Calculated properties

## AuBr4Li [C2/c, no. 15]
HSE06+D3 results
volume: 25.8 Å³ per atom

## MgS4SiSr [I-4, no. 82]
r²SCAN+rVV10 results
volume: 23.1 Å³ per atom

## ordered YMg0.5Cd0.5 [Fm-3m, no. 225], treated as non-magnetic
r2SCAN results
volume: 26.8 Å³ per atom

## RbCaAs [P4/nmm]
r²SCAN+rVV10 results
volume: 34.4 Å³ per atom